Calculated properties

* cubic CuPdZn2 [Fm-3m]: hybrid DFT (HSE06) density of states within about 0.2 eV of the Fermi level 0.254 states/eV per atom, mean Fermi velocity 13.54 10⁵ m/s